First-principles data

Compound & Symmetry & Theory & V/N [Å3/atom] \\
\hline
LaRu$_{2}$P$_{2}$ & #139 & PET-OMat-S (machine-learned potential) & 17.8 \\
Ti$_{2}$MnCo & #123 & MACE-MPA-0 (machine-learned potential) & 13.0 \\
ordered Cd$_{0.5}$Zn$_{0.5}$S & #156 & Stillinger-Weber (force field) & 22.2 \\
CoZn$_{4}$O$_{5}$ & #71 & rigid-ion Morse (force field) & 9.1 \\
InAl$_{2}$BP$_{4}$ & #6 & GFN1-xTB (tight binding) & 20.1 \\
ordered InSb$_{0.25}$P$_{0.75}$ & #215 & PBE+D3 & 28.6 \\
CaPb & #123 & PBE & 30.3 \\
Cs2NaScI6 & Fm-3m & MACE-MPA-0 (machine-learned potential) & 45.3 \\